Calculations on the (100) surface of In4GeS3 (space group I4/mmm) (13.9 Å film) with r²SCAN yield a surface energy γ of 0.35 J m-2.
With r²SCAN, we obtain for GaV4MgC2(11-20) surface (space group P-6m2, No. 187) (5.8 Å thick layer) a work function of 3.62 eV.
With HSE06, we obtain for PtRuHfSi2(100) surface (space group I-4m2, No. 119) (5.9 Å thick layer) a theoretical band gap E_g of 0.00 eV.
Calculations on ZrHf2S3Se3 (space group Cm, No. 8) with BEEF-vdW (remark: doubtful: it includes the strain energy of another functional's geometry) yield an energy relative to the composition-weighted average of HfSSe and ZrSSe in their Cm forms of -0.521 meV atom⁻¹.